Task: estimate the DFT (r2SCAN) result for monoclinic AgMgPdF6 [C2/c].
Answer: electron density-of-states effective mass 5.4 m0, effective density of states for electrons at T = 300 K 3.2e+20 cm⁻³, exchange splitting between the conduction band minima of the two spin channels 0.60 eV, effective mass of holes 2.9 m0 and density of states effective mass of holes 2.1 m0

Q: What does r2SCAN+rVV10 give for triclinic Ag3(CO3)2 [P-1]?
A: The electron density-of-states effective mass is 14 m0, the effective density of states for electrons at T = 300 K is 1.3e+21 cm⁻³, the energy separation to the next conduction band of the same spin is 1.37 eV, the effective mass of holes is 0.75 m0, the density of states effective mass of holes is 4.0 m0 and the Nv at 300 K is 2e+20 cm⁻³.

Q: What does DFT (r2SCAN) give for monoclinic KNa2HgF8 [P2/m]?
A: The electron density-of-states effective mass is 33 m0, the effective density of states for electrons at T = 300 K is 4.8e+21 cm⁻³, the energy separation to the next conduction band of the same spin is 0.02 eV, the density of states effective mass of holes is 28 m0, the Nv at 300 K is 3.7e+21 cm⁻³ and the ΔE to next VB (same spin) is 0.03 eV.

Q: What does r2SCAN+U give for Ba2ZnFe2F14 [Pc]?
A: The electron density-of-states effective mass is 8.5 m0, the effective density of states for electrons at T = 300 K is 6.2e+20 cm⁻³, the energy separation to the next conduction band of the same spin is 0.00 eV, the exchange splitting between the conduction band minima of the two spin channels is 1.77 eV, the effective mass of holes is 20 m0 and the density of states effective mass of holes is 9.6 m0.